Simulation summary

compound & symmetry & case & functional & remark & result \\
\hline
ordered Sn$_{0.5}$Ge$_{0.5}$ & P3m1, no. 156 & - & LDA & without LO-TO splitting & highest optical phonon frequency at Γ 239 1/cm \\
YLiGa & P6$_3$/mmc, no. 194 & pressure: 4 GPa & GGA-PBEsol & - & DOS within ~0.2 eV of E$_F$ 1.046 states/eV per atom \\